Computed values

We ran r2SCAN+SOC on a scandium atom occupying a platinum lattice site (next to 3 Pt and 3 Te) in mitrofanovite Pt3Te4 (1 out of 12) (remark: doubtful: it includes the strain energy of another functional's geometry) and found that its substitutional energy is -1.27 eV. We ran r2SCAN+SOC on neutral antisite bismuth on the palladium sublattice in Ba5Pd2Bi in Fmmm (32-atom host supercell) and found that its D(E) averaged from about 0.4 eV below to about 0.4 eV above E_F is 0.750 states/eV per atom. When Zn substituting for Si in NpPd2Si2 in I4/mmm (1 in 10) is calculated with r2SCAN meta-GGA (remark: not the ground state; doubtful: it includes the strain energy of another functional's geometry), the substitutional energy is 1.03 eV. When Y5CuTe4 in I4/m is calculated with DFT-LDA, the D(E) averaged from about 0.2 eV below to about 0.2 eV above E_F is 0.480 states/eV per atom.